Simulation summary

Within r2SCAN+rVV10, a free-standing (110) slab of tetragonal (P42/nmc) ZrO2 with 6 cation layers (indexed to lattice parameters 3.6, 3.6 and 5.2 Å, peroxo groups on both faces, from 2 added O per 26 Å² cell on each) (remark: not checked against measurements; rough) is found to have a singlet-to-triplet excitation energy of 3.2 eV.
Within r2SCAN+rVV10, a free-standing (001) slab of polar orthorhombic (Pca21) HfO2 with 6 cation layers (P along c, 1 F⁻ adsorbed on the P+ surface and 1 F substituting for O on the P− surface per 26 Å²) (remark: not checked against measurements; rough) is found to have a singlet-to-triplet excitation energy of 4.7 eV.